{"compound": "Ba2Ni", "space_group": "P63mc", "method": "r²SCAN+rVV10", "exfoliation energy [meV/Å^2]": 33.6, "layer exfoliation energy (ΔE_exf) [meV per atom]": 191, "monolayer DOS at E_F [per eV per atom]": 1.03, "work function W of the 2D sheet [eV]": 2.39, "single-layer thickness (outermost atoms, center to center) [Å]": 3.23}
{"compound": "cerium cadmium bromide (CeCdBr6)", "space_group": "C2/m", "method": "r²SCAN+rVV10", "exfoliation energy [meV/Å^2]": 13.1, "layer exfoliation energy (ΔE_exf) [meV per atom]": 73, "IE (monolayer) [eV]": 7.48, "monolayer electron affinity χ [eV]": 6.28, "single-layer thickness (outermost atoms, center to center) [Å]": 3.90}
{"compound": "thallium yttrium iodide (TlYI4)", "space_group": "C2/m", "method": "r²SCAN+rVV10", "exfoliation energy [meV/Å^2]": 10.7, "layer exfoliation energy (ΔE_exf) [meV per atom]": 68, "IE (monolayer) [eV]": 6.09}
{"compound": "holmium bismuth iodide (HoBiI6)", "space_group": "C2", "method": "r²SCAN+rVV10", "remark": "4f levels left out", "exfoliation energy [meV/Å^2]": 11.3, "layer exfoliation energy (ΔE_exf) [meV per atom]": 69, "interlayer binding energy for an energetically more favourable stacking [meV/Å^2]": 11.6, "IE (monolayer) [eV]": 6.78}
{"compound": "Mn2AsTe2", "space_group": "R-3m", "method": "r²SCAN+rVV10", "exfoliation energy [meV/Å^2]": 24.3, "layer exfoliation energy (ΔE_exf) [meV per atom]": 61, "monolayer DOS at E_F [per eV per atom]": 0.38, "work function W of the 2D sheet [eV]": 5.20, "net magnetisation M of the isolated layer [μB per formula unit]": 7.21}
{"compound": "CeOI2", "space_group": "R3m", "method": "r²SCAN+rVV10", "exfoliation energy [meV/Å^2]": 17.1, "layer exfoliation energy (ΔE_exf) [meV per atom]": 57, "IE (monolayer) [eV]": 5.91}
{"compound": "palladium iridium selenide (PdIrSe4)", "space_group": "P2/m", "method": "r²SCAN+rVV10", "exfoliation energy [meV/Å^2]": 45.6, "layer exfoliation energy (ΔE_exf) [meV per atom]": 183, "monolayer DOS at E_F [per eV per atom]": 0.63, "work function W of the 2D sheet [eV]": 5.68}
{"compound": "Mn2Se2S", "space_group": "R-3m", "method": "r²SCAN+rVV10", "exfoliation energy [meV/Å^2]": 22.7, "layer exfoliation energy (ΔE_exf) [meV per atom]": 50, "monolayer DOS at E_F [per eV per atom]": 0.27, "work function W of the 2D sheet [eV]": 5.66}
{"compound": "iron(II) sulfide (FeS)", "space_group": "Cmme", "method": "r²SCAN+rVV10", "exfoliation energy [meV/Å^2]": 20.7, "layer exfoliation energy (ΔE_exf) [meV per atom]": 76, "IE (monolayer) [eV]": 5.23, "monolayer electron affinity χ [eV]": 4.54, "single-layer thickness (outermost atoms, center to center) [Å]": 2.54}
{"compound": "Mo3SCl7", "space_group": "P3m1", "method": "r²SCAN+U+rVV10", "exfoliation energy [meV/Å^2]": 13.7, "layer exfoliation energy (ΔE_exf) [meV per atom]": 56, "vacuum level shift ΔE_vac across the layer [eV]": 0.32, "net magnetisation M of the isolated layer [μB per formula unit]": 3}
{"compound": "InSnBr4Cl", "space_group": "C2/m", "method": "r²SCAN+rVV10", "exfoliation energy [meV/Å^2]": 8.9, "layer exfoliation energy (ΔE_exf) [meV per atom]": 57, "IE (monolayer) [eV]": 6.81}
{"compound": "MnS2O6F2", "space_group": "P-3", "method": "r²SCAN+U+rVV10", "exfoliation energy [meV/Å^2]": 11.7, "layer exfoliation energy (ΔE_exf) [meV per atom]": 24, "IE (monolayer) [eV]": 7.22, "monolayer electron affinity χ [eV]": 1.73}
{"compound": "Sr3Cu2O4Br2", "space_group": "I4/mmm", "method": "r²SCAN+rVV10", "exfoliation energy [meV/Å^2]": 19.7, "layer exfoliation energy (ΔE_exf) [meV per atom]": 28, "IE (monolayer) [eV]": 6.04, "monolayer electron affinity χ [eV]": 5.68}
{"compound": "C15H10AgN5O4", "space_group": "P21", "method": "r²SCAN+rVV10", "exfoliation energy [meV/Å^2]": 16.9, "layer exfoliation energy (ΔE_exf) [meV per atom]": 10, "IE (monolayer) [eV]": 5.11, "monolayer electron affinity χ [eV]": 2.54}
{"compound": "zirconium silicon telluride (ZrSiTe)", "space_group": "P4/nmm", "method": "r²SCAN+rVV10", "exfoliation energy [meV/Å^2]": 28.6, "layer exfoliation energy (ΔE_exf) [meV per atom]": 65, "monolayer DOS at E_F [per eV per atom]": 0.24, "work function W of the 2D sheet [eV]": 4.89, "single-layer thickness (outermost atoms, center to center) [Å]": 7.04}
{"compound": "MnTiSe4", "space_group": "P2/m", "method": "r²SCAN+rVV10", "exfoliation energy [meV/Å^2]": 20.7, "layer exfoliation energy (ΔE_exf) [meV per atom]": 74, "monolayer DOS at E_F [per eV per atom]": 0.27, "monolayer band overlap [eV]": 0.44, "work function W of the 2D sheet [eV]": 5.47}